{"formula": "TiMo2C3", "sg": "P6_3/mmc", "xc": "DFT-r2SCAN", "ρ_calc [g cm⁻³]": 7.51, "energy relative to competing phases [meV/atom]": -15, "E_coh [eV atom⁻¹]": 6.95, "total DOS at the Fermi energy [per eV per atom]": 0.19}
{"formula": "SrLaFe9Pt3InSb36", "sg": "P3", "xc": "DFT-r2SCAN", "ρ_calc [g cm⁻³]": 8.23, "energy relative to competing phases [meV/atom]": 34, "E_coh [eV atom⁻¹]": 3.30}
{"formula": "MoRuSi", "sg": "Pnma", "xc": "DFT-r2SCAN", "ρ_calc [g cm⁻³]": 8.94, "energy relative to competing phases [meV/atom]": 55, "E_coh [eV atom⁻¹]": 5.93, "total DOS at the Fermi energy [per eV per atom]": 0.50}
{"formula": "SbBr4", "sg": "P-43m", "xc": "r²SCAN+rVV10", "ρ_calc [g cm⁻³]": 4.32, "energy relative to competing phases [meV/atom]": 111, "E_coh [eV atom⁻¹]": 2.16, "total DOS at the Fermi energy [per eV per atom]": 0.50}